First-principles data

At the optB86b-vdW level, 4L MoSe2 with the stacking sequence AbA-CaC-AcA-CaC (sites lettered from the bottom, anions in capitals) (remark: not checked against measurements) shows a unit-cell parameter frozen at the single-layer value of 3.291 Å, an interlayer binding energy Eb per interface of 25.22 meV Å⁻², an electrostatic potential jump from the vacuum below to the vacuum above of 52.2 mV and a 2D electric polarization along the upward surface normal of 0.462 pC/m. At the DFT (LDA) level, a 5-layer stack of MoS2 in AbA BcB CbC BcB AbA stacking (sites lettered from the bottom, anions in capitals) (remark: not checked against measurements) shows a unit-cell parameter frozen at the single-layer value of 3.120 Å, an electrostatic potential jump from the vacuum below to the vacuum above of 0.0 mV and a 2D electric polarization along the upward surface normal of 0.000 pC/m.